Within hybrid DFT (HSE06), an Y-for-Hf substitution complexed with Cu at an interstitial site (Y_Hf–Cu_i) in monoclinic hafnia (in its lowest form at each charge) (remark: not checked against measurements) is found to have a lowest principal value of the elastic dipole (positive if it expands the crystal) (charge 0) of 10.2 eV, a middle principal value of the elastic dipole (positive if it expands the crystal) (charge 0) of 13.4 eV and a highest principal value of the elastic dipole (positive if it expands the crystal) (charge 0) of 22.8 eV. Zn on Al's site next to a vacancy of O in α-Al2O3 (space group R-3c) (in its lowest form at each charge) was studied in DFT (r2SCAN) (remark: not checked against measurements), where its lowest principal value of the elastic dipole (positive if it expands the crystal) (charge +1, Fermi level at the valence band top) equals 3.3 eV, its middle principal value of the elastic dipole (positive if it expands the crystal) (charge +1, Fermi level at the valence band top) equals 9.0 eV and its highest principal value of the elastic dipole (positive if it expands the crystal) (charge +1, Fermi level at the valence band top) equals 14.0 eV. A Mg-for-Al substitution complexed with a Zn-for-Al substitution (MgAl–ZnAl) in w-aluminum nitride (in its lowest form at each charge) was studied in hybrid DFT (HSE06) (remark: not checked against measurements), where its lowest principal value of the elastic dipole (positive if it expands the crystal) (charge -1, Fermi level at the valence band top) equals 1.5 eV, its middle principal value of the elastic dipole (positive if it expands the crystal) (charge -1, Fermi level at the valence band top) equals 17.6 eV and its highest principal value of the elastic dipole (positive if it expands the crystal) (charge -1, Fermi level at the valence band top) equals 17.9 eV.